Simulation summary

With DFT (r2SCAN), we obtain for WN in F-43m (at 8 GPa) a DOS near EF (about ±0.2 eV) of 0.857 states/eV per atom and an avg. Fermi velocity vF of 5.128 10⁵ m/s.